Q: What does hybrid DFT (HSE06) give for a (100)-oriented LaRuNiAs$_2$ surface (space group P4/nmm) (4.2 Å thick film) (remark: doubtful: it includes the strain energy of another functional's geometry)?
A: The E$_{surf}$ is 1.30 J/m^2.

Q: What does DFT (r2SCAN) give for a (110)-oriented FeCo$_4$ surface (space group I4/m) (8.8 Å thick film)?
A: The E$_{surf}$ is 2.85 J/m^2.

Q: What does PET-OMat-S (machine-learned potential) give for the (110) surface of CaPtP (space group P213) (8.7 Å film)?
A: The E$_{surf}$ is 0.80 J/m^2.

Task: estimate the r2SCAN+SOC result for a (001)-oriented IrInO$_4$ surface (space group P2$_1$/c) (5.2 Å thick film) (remark: doubtful: it includes the strain energy of another functional's geometry).
Answer: E$_{surf}$ 1.45 J/m^2

Q: What does hybrid DFT (HSE06) give for a (100)-oriented Y$_3$Ni$_2$Si$_2$ surface (space group Immm) (8.0 Å thick film) (remark: doubtful: it includes the strain energy of another functional's geometry)?
A: The E$_{surf}$ is 1.57 J/m^2.

Q: What does DFT (LDA) give for a (100)-oriented Sr$_2$Cu$_2$ZnO$_2$Se$_2$ surface (space group I4/mmm) (4.0 Å thick film) (remark: doubtful: it includes the strain energy of another functional's geometry)?
A: The E$_{surf}$ is 1.08 J/m^2.

Task: estimate the SG4 result for the (100) surface of Y4CSn2 (space group I4/mmm) (11.8 Å film) (remark: doubtful: it includes the strain energy of another functional's geometry).
Answer: E$_{surf}$ 1.25 J/m^2

Task: estimate the WC result for a (110)-oriented Mg$_5$AgSn$_4$ surface (space group P4/mmm) (4.7 Å thick film) (remark: doubtful: it includes the strain energy of another functional's geometry).
Answer: E$_{surf}$ 0.69 J/m^2

Task: estimate the vdW-DF-C09 result for a (110)-oriented NbAu$_4$ surface (space group I4/m) (13.5 Å thick film) (remark: doubtful: it includes the strain energy of another functional's geometry).
Answer: E$_{surf}$ 1.84 J/m^2

Task: estimate the hybrid DFT (HSE06) result for a (001)-oriented Mg$_8$AuAl$_2$ surface (space group Immm) (14.3 Å thick film) (remark: doubtful: it includes the strain energy of another functional's geometry).
Answer: E$_{surf}$ 0.71 J/m^2

Task: estimate the hybrid DFT (HSE06) result for a (001)-oriented Cs$_2$VF$_4$ surface (space group I4/mmm) (14.6 Å thick film) (remark: not the ground state).
Answer: E$_{surf}$ 0.07 J/m^2

Q: What does hybrid DFT (HSE06) give for a (001)-oriented RhPt surface (space group P4/nmm) (7.7 Å thick film) (remark: doubtful: it includes the strain energy of another functional's geometry)?
A: The E$_{surf}$ is 1.77 J/m^2.